DFT results

With HSE, we obtain for Al5H6C3(PO4)5 (P21) a heat of formation of -2.17 eV/atom.